Simulation summary

- pseudomorphic Os on Mg(0001): rev-vdW-DF2 (remark: the same calculation in r2SCAN+rVV10 missed its lab check on wetting) differential formation energy per atom of monolayer 1, unstrained bulk metal reference (wetting if negative) 2.86 eV, energy cost per atom of growing monolayer 2 from strain-free bulk metal 0.74 eV, energy cost per atom of growing monolayer 3 from strain-free bulk metal 0.76 eV, excess surface energy of the monolayer-covered substrate over the bare substrate, bulk-metal reference 5.20 J/m^2, first-layer binding energy per atom with respect to isolated gas-phase atoms (positive if bound) 5.85 eV, subsurface burial energy of the first monolayer, per atom (negative if burial is favored) -1.47 eV
- coherent epitaxial Ir film on Cu(100): rev-vdW-DF2 (remark: the same calculation in r2SCAN+rVV10 missed its lab check on wetting) differential formation energy per atom of monolayer 1, unstrained bulk metal reference (wetting if negative) 0.80 eV, energy cost per atom of growing monolayer 2 from strain-free bulk metal 0.36 eV, energy cost per atom of growing monolayer 3 from strain-free bulk metal 0.27 eV, excess surface energy of the monolayer-covered substrate over the bare substrate, bulk-metal reference 1.97 J/m^2, first-layer binding energy per atom with respect to isolated gas-phase atoms (positive if bound) 6.91 eV, subsurface burial energy of the first monolayer, per atom (negative if burial is favored) -0.21 eV
- coherent epitaxial Ta film on Hf(0001): PBEsol (remark: the same calculation in r2SCAN+rVV10 missed its lab check on wetting) differential formation energy per atom of monolayer 1, unstrained bulk metal reference (wetting if negative) 0.87 eV, energy cost per atom of growing monolayer 2 from strain-free bulk metal 0.13 eV, energy cost per atom of growing monolayer 3 from strain-free bulk metal 0.27 eV, excess surface energy of the monolayer-covered substrate over the bare substrate, bulk-metal reference 1.62 J/m^2, first-layer binding energy per atom with respect to isolated gas-phase atoms (positive if bound) 8.06 eV, subsurface burial energy of the first monolayer, per atom (negative if burial is favored) -0.34 eV
- pseudomorphic Ti on bare ZrN(100): PBEsol (remark: the same calculation in r2SCAN+rVV10 missed its lab check on wetting) differential formation energy per atom of monolayer 1, unstrained bulk metal reference (wetting if negative) 0.32 eV, energy cost per atom of growing monolayer 2 from strain-free bulk metal -0.23 eV, energy cost per atom of growing monolayer 3 from strain-free bulk metal 0.07 eV, excess surface energy of the monolayer-covered substrate over the bare substrate, bulk-metal reference 0.50 J/m^2, first-layer binding energy per atom with respect to isolated gas-phase atoms (positive if bound) 5.50 eV
- pseudomorphic Ni on Pt(100): r2SCAN+rVV10 (remark: this method missed its lab check on wetting) differential formation energy per atom of monolayer 1, unstrained bulk metal reference (wetting if negative) -0.02 eV, excess surface energy of the monolayer-covered substrate over the bare substrate, bulk-metal reference -0.04 J/m^2, first-layer binding energy per atom with respect to isolated gas-phase atoms (positive if bound) 4.87 eV, subsurface burial energy of the first monolayer, per atom (negative if burial is favored) -0.44 eV
- coherent epitaxial V film on Pt(110): RPBE (remark: the same calculation in r2SCAN+rVV10 missed its lab check on wetting) differential formation energy per atom of monolayer 1, unstrained bulk metal reference (wetting if negative) -0.79 eV, energy cost per atom of growing monolayer 2 from strain-free bulk metal 0.58 eV, energy cost per atom of growing monolayer 3 from strain-free bulk metal -0.30 eV, excess surface energy of the monolayer-covered substrate over the bare substrate, bulk-metal reference -1.12 J/m^2, first-layer binding energy per atom with respect to isolated gas-phase atoms (positive if bound) 5.62 eV, subsurface burial energy of the first monolayer, per atom (negative if burial is favored) -0.57 eV
- pseudomorphic Ni on Cu(110): r2SCAN+rVV10 (remark: this method missed its lab check on wetting) differential formation energy per atom of monolayer 1, unstrained bulk metal reference (wetting if negative) 0.54 eV, energy cost per atom of growing monolayer 2 from strain-free bulk metal -0.12 eV, energy cost per atom of growing monolayer 3 from strain-free bulk metal 0.09 eV, excess surface energy of the monolayer-covered substrate over the bare substrate, bulk-metal reference 0.97 J/m^2, first-layer binding energy per atom with respect to isolated gas-phase atoms (positive if bound) 4.31 eV, subsurface burial energy of the first monolayer, per atom (negative if burial is favored) -0.32 eV
- coherent epitaxial Zn film on Al(111): rev-vdW-DF2 (remark: the same calculation in r2SCAN+rVV10 missed its lab check on wetting) differential formation energy per atom of monolayer 1, unstrained bulk metal reference (wetting if negative) -0.03 eV, energy cost per atom of growing monolayer 2 from strain-free bulk metal 0.03 eV, energy cost per atom of growing monolayer 3 from strain-free bulk metal 0.01 eV, excess surface energy of the monolayer-covered substrate over the bare substrate, bulk-metal reference -0.07 J/m^2, first-layer binding energy per atom with respect to isolated gas-phase atoms (positive if bound) 1.14 eV, subsurface burial energy of the first monolayer, per atom (negative if burial is favored) 0.07 eV